formula & symmetry & system & method & remark & ΔH$_{f}$ (E$_{F}$ = E$_{VBM}$ + E$_{g}$/2) [eV] \\
\hline
AlYF$_{6}$ & Fm-3m, No. 225 & Y-site Zr, in the growth limit that most favours this defect & r²SCAN with HSE06 band edges & - & -1.68 \\
AuGeAs & C2, No. 5 & interstitial H atom, in the growth limit that most favours this defect & r²SCAN with HSE06 band edges & - & 1.51 \\
HfS$_{3}$ & Cmcm, No. 63 & Hf vacancy, in the growth limit that most favours this defect & r²SCAN+rVV10 with HSE06 band edges & further charges may be stable & 2.79 \\
AlInSb$_{2}$ & P-4m2, No. 115 & Sb-on-Al antisite defect, in the growth limit that most favours this defect & r²SCAN+rVV10 with HSE06 band edges & - & 1.39 \\
Ge$_{2}$TeSe & Pm, No. 6 & Te-on-Ge antisite defect, 1b (0.46 0.5 0.47), allowed μ$_{i}$ giving the lowest defect E$_{form}$ & r²SCAN+rVV10 with HSE06 band edges & further charges may be stable & 0.72 \\
MgMo3S4 & P-1 & Se on S's site, site 2i at 0.21 0.67 0.2, in the growth that favours it most & r²SCAN with HSE06 band edges & - & 0.20 \\
wurtzite MgTe & - & Mg self-interstitial, in the growth limit that most favours this defect & r²SCAN+rVV10 with HSE06 band edges & - & 0.96 \\
SnBeAsP & I2$_{1}$2$_{1}$2$_{1}$, No. 24 & P-on-As antisite defect, in the growth limit that most favours this defect & r²SCAN with HSE06 band edges & - & -0.03 \\